Computed values

Within r²SCAN+rVV10, the band of the bend of OH bonded to Si (mixed with the Si-O stretch of OH bonded to Si; motion of the slab's own bonds; the higher in wavenumber of 2 such; one mode per cell) at the reacting site before the step O-H* + Si(nPr)Cl3 → O-Si(nPr)Cl2* + HCl on OH-terminated amorphous SiO2 (4.1 OH nm⁻²) (1.5 nm² cell) (remark: one small patch, and a learned potential made the glass; less sure, as it couples to atoms that were held) is found to have a participation of the named motion in the band of 61 %.
Within r²SCAN+rVV10, the band of the rock of CH3 bonded to Si (mixed with the antisymmetric Si-C stretch of CH3 bonded to Si; the 2nd highest in wavenumber of 3 such; 2 modes per cell) at the reacting site after the step O-H* + SiMe3(NMe2) → O-SiMe3* + HNMe2 on OH/H-terminated Si(100)-(2×1) (one of each per dimer, all OH on the same side of the dimer row) (1.2 nm² cell) (remark: the product may have lower forms) is found to have a participation of the named motion in the band of 61 %.
Within r²SCAN+rVV10, the band of the Al-O stretch of OH bonded to two Al (mixed with the motion of the slab's own bonds; 3 modes per cell) at the reacting site after the step O-H* + HfCl4 → O-HfCl3* + HCl on hydroxyl-terminated α-Al2O3(0001) (15.3 μ-OH/nm²) (1.4 nm² cell) (remark: the product may have lower forms; less sure, as it couples to atoms that were held) is found to have a participation of the named motion in the band of 52 %.
Within r²SCAN+rVV10, the band of the rock of NH2 bonded to Si (the highest in wavenumber of 3 such; one mode per cell) at the reacting site after the step N-H* + Hf(NMe2)4 → N-Hf(NMe2)3* + HNMe2 on β-Si3N4(0001) with NH2 and NH coverages of 6.0 and 6.0 nm⁻² (1.5 nm² cell) (remark: the product may have lower forms) is found to have a participation of the named motion in the band of 67 %.